Computed values

RPBE gives diffusion of the interstitial C along the coincidence interface of RuAl(110) with Ta-terminated WC-type TaN(0001) (coincidence-site match of 6:10 surface cells, θ = 24.7°, TaN strain 1.6%, -0.5%) (remark: the same calculation in r2SCAN missed its lab check; an idealized interface) a segregation energy from the same defect in bulk RuAl (negative if bound) of -1.23 eV.

PBEsol gives Σ3 (112)[11̄0] symmetric tilt grain-boundary diffusion of the substitutional Ti–vacancy pair, vacancy on Ru sites, in CsCl-type RuAl (remark: not checked against measurements; the defect's lowest form includes an antisite, and might come apart; not relaxed in its magnetic state) a segregation energy from the same defect in bulk RuAl (negative if bound) of -0.91 eV.